{"compound": "Zr4NiCu intermetallic", "space_group": "P4/mcc", "method": "r²SCAN", "E_form [eV atom⁻¹]": -0.21}
{"compound": "Mg5In6Ga intermetallic", "space_group": "Immm", "method": "r²SCAN", "E_form [eV atom⁻¹]": -0.10}
{"compound": "barium bismuth oxide Ba4Bi2O", "space_group": "I4mm", "method": "r2SCAN+rVV10", "E_form [eV atom⁻¹]": -1.73}
{"compound": "Ni4Pt4Ga intermetallic", "space_group": "I4/mmm", "method": "r²SCAN", "E_form [eV atom⁻¹]": -0.26}
{"compound": "Cr2O5", "space_group": "P-1", "method": "r2SCAN+U+rVV10", "E_form [eV atom⁻¹]": -1.62}
{"compound": "NbCrRu intermetallic", "space_group": "Amm2", "method": "r²SCAN", "E_form [eV atom⁻¹]": -0.04}
{"compound": "Bi4(P2S6)3", "space_group": "P21/c", "method": "r2SCAN+rVV10", "E_form [eV atom⁻¹]": -0.38}
{"compound": "C14H17N3O4S", "space_group": "P-1", "method": "r2SCAN+rVV10", "E_form [eV atom⁻¹]": -0.23}
{"compound": "cesium magnesium cadmium bromide Cs2MgCdBr6", "space_group": "R-3m", "method": "r2SCAN+rVV10", "E_form [eV atom⁻¹]": -1.69}
{"compound": "strontium copper germanide Sr3Cu2Ge3", "space_group": "Cmcm", "method": "r²SCAN", "E_form [eV atom⁻¹]": -0.50}
{"compound": "cerium praseodymium nitride CePrN2", "space_group": "R-3m", "method": "r²SCAN", "E_form [eV atom⁻¹]": -1.62}
{"compound": "YCuGa4 intermetallic", "space_group": "Cmcm", "method": "r²SCAN", "E_form [eV atom⁻¹]": -0.41}